Calculated properties

formula & space group & case & theory & remark & result \\
\hline
MgCu8In3 & Cm & Zn substituting for In (next to 12 Cu, 1 In and 3 Mg), 1 in 9 & HISS & - & density of electronic states g(E) within roughly 0.4 eV on either side of the Fermi level 0.293 states/eV per atom \\
MgCu₆Zn₆ & P6/mmm & - & DFT (PBEsol) & - & cell volume per atom 13.4 Å³/atom \\
ZrNbCGe & P3̄m1 & (112̄0) facet, 4.9 Å slab & HSE06 hybrid DFT & - & density of electronic states g(E) within roughly 0.2 eV on either side of the Fermi level 0.527 states/eV per atom \\
WMo₃Se₆Te₂ & Pm & Te-site S (next to 2 Mo and 1 W), 1 out of 4 & r2SCAN+rVV10 & - & a-axis length 5.776 Å; b-axis length 3.338 Å; lattice parameter c 13.41 Å; average distance from the impurity site to the 3 nearest atoms 2.407 Å; per-atom volume change ΔV/V_0 -2.083 % \\
LaYOs₄ & F4̄3m & neutral La vacancy, supercell size: 48 atoms, reference: pure elements & SevenNet-l3i5 (machine-learned potential) & - & E_form 2.29 eV \\
rock salt PbS & - & Pb-site Rh, 1 out of 16 & mTASK & doubtful & total magnetization of the cell 1.001 μB; largest on-site spin moment 0.532 μB \\
LaTeO₄F & C2/m & (010) facet, 7.6 Å slab & DFT-LDA & - & electron affinity 4.51 eV \\
Cs₂SbOF₅ & I4mm & neutral Cs vacancy, supercell size: 36 atoms, reference: pure elements & r2SCAN meta-GGA & - & E_form 5.70 eV \\
PdNi4 & C2/m & - & MEAM (force field) & - & minimum optical phonon frequency ω_min at the Γ point (imaginary modes negative) 139.7 1/cm \\
Ta7Ir6 & R-3m & (10-11) surface, 8.9 Å film & r2SCAN meta-GGA & - & electron work function 4.54 eV \\
Rb3SbF6 & R3 & S substituting for F (site 1 of 2), 1 in 24 & r2SCAN meta-GGA & - & total magnetization of the cell 1 μB; largest on-site spin moment 0.257 μB \\
Ta₂MoAl₈Ni & P3m1 & - & N12-SX & - & calculated band gap E_g 0.00 eV \\
LaAlGe & P6̄m2 & neutral Al vacancy, supercell size: 24 atoms, reference: pure elements & rev-vdW-DF2 & - & E_form 0.57 eV \\
RbLiPbCl₆ & P312 & - & DFT (PBEsol) & - & Hill-averaged shear modulus G_H 5.68 GPa; E_Hill 14.91 GPa; elastic stiffness constant C11 24.89 GPa; elastic stiffness constant C12 11.19 GPa; elastic stiffness constant C13 9.20 GPa \\
AgInSTe & Cc & - & DFT (PBEsol) & - & bulk elastic modulus 52 GPa \\
Mg₂Pb₅S₄Se₃ & R3m & neutral S vacancy (site 3 of 4), supercell size: 42 atoms, reference: pure elements & r2SCAN meta-GGA & - & E_form 2.32 eV \\
PuCl₃ & P6₃/m & (0001) facet, 8.3 Å slab & LDA+U+SOC & - & largest on-site spin moment 4.643 μB; largest single-atom μ_orb (magnitude) 3.819 μB \\
HfTa₂SnSe₈ & P2/m & - & rVV10 & - & bulk elastic modulus 31 GPa \\
Hf₃TiS₄Se₄ & Pm & - & r2SCAN+D3(BJ) & - & formation energy -1.64 eV per atom \\
LaCo₃CuC & P6/mmm & - & SCAN+rVV10 & - & density of electronic states g(E) within roughly 0.4 eV on either side of the Fermi level 0.663 states/eV per atom \\
InGa5N6 & C2 & - & PET-OMat-S+D3(BJ) (machine-learned potential) & - & cell volume per atom 12.2 Å³/atom \\
In₃AlN₃P & P3m1 & - & r2SCAN meta-GGA & - & a-axis length 3.560 Å; lattice parameter c 11.94 Å \\
K₃TcC₄N₄O₂ & P1̄ & neutral K vacancy (4-fold site), supercell of 28 atoms & PBE0 & - & calculated largest energy gap near the Fermi level 2.858 eV; calculated HOMO-LUMO energy gap ΔE_HL 0.000 eV; total magnetization of the cell 1 μB; largest on-site spin moment 0.218 μB \\
Hf₁₀PtSb₅ & C2 & neutral H interstitial defect, supercell of 32 atoms & BLYP & - & density of electronic states g(E) within roughly 0.4 eV on either side of the Fermi level 0.639 states/eV per atom \\
TaNi2P2 & P-3m1 & - & optB86b-vdW & doubtful: it includes the strain energy of another functional's geometry & formation energy -0.64 eV per atom \\
monoclinic InTaO₄ & - & O-site H (next to 1 In and 2 Ta), with 12.5% hydrogen & r2SCAN meta-GGA & - & a-axis length 4.916 Å; b-axis length 5.817 Å; lattice parameter c 5.184 Å; average distance from the impurity site to the 3 nearest atoms 2.099 Å; per-atom volume change ΔV/V_0 2.121 % \\
BaYZn₂Ge₂ & P3̄m1 & - & PET-OMat-S (machine-learned potential) & - & bulk elastic modulus 53 GPa \\
Ru2IrSi3 & P4/mmm & (110) surface, 8.3 Å film & r2SCAN meta-GGA & doubtful & density of electronic states g(E) within roughly 0.2 eV on either side of the Fermi level 0.245 states/eV per atom \\
MgZrRh & Pnma & Rh-site Ir, 1 out of 8 & r2SCAN+rVV10 & - & substitutional energy -0.31 eV \\
Au₄InSn₂ & Pbam & (010) facet, 15.6 Å slab & HSE03 & - & density of electronic states g(E) within roughly 0.2 eV on either side of the Fermi level 0.295 states/eV per atom \\
SrIrZn₂ & P6₃/mmc & (101̄0) facet, 11.2 Å slab & HSE06 hybrid DFT & doubtful: it includes the strain energy of another functional's geometry & surface formation energy 0.95 J/m2 \\
MgCd₂CuO₄ & Cmmm & - & SOGGA & doubtful: the cell and its end members may not have kept one structure & enthalpy of mixing ΔH_mix from the Cmmm end members MgCd₃O₄ and MgCu₃O₄ 68.99 meV/atom \\